Calculated properties

Calculations on a S-on-O substitution neighboring interstitial Li in monoclinic gallium oxide (net charge +1, at the O lattice position having 3 Ga atoms 1.84 to 1.94 Å away) with DFT (r2SCAN) yield a net Bader charge of one gallium atom located 2.7 Å from the centre of the defect of 1.78 e, a net Bader charge of one oxygen atom located 2.9 Å from the centre of the defect of -1.33 e, a net Bader charge of one oxygen atom located 3.0 Å from the centre of the defect of -1.28 e, a net Bader charge of one gallium atom located 3.1 Å from the centre of the defect of 2.00 e, a net Bader charge of one gallium atom located 3.3 Å from the centre of the defect of 1.97 e and a net Bader charge of one oxygen atom located 3.4 Å from the centre of the defect of -1.33 e.